According to HISS+SOC, the (11-20) surface of Th2N2S (P-3m1) (8.0 Å film) has a valence band maximum below the vacuum level of 4.52 eV.